With rSCAN, we obtain for a (110)-oriented film of YCu (ca. 7 Å thick, outermost yttrium exchanged for scandium) a density of electronic states g(E) within roughly 0.2 eV on either side of the Fermi level of 0.935 states/eV per atom. Calculations on the (100) surface plane of ordered Ga₀.₂Al₀.₈As (Imm2, orthorhombic) (film 4.1 angstroms in thickness) with RPBE (remark: doubtful: it includes the strain energy of another functional's geometry) yield a surface energy of 0.49 J/m2.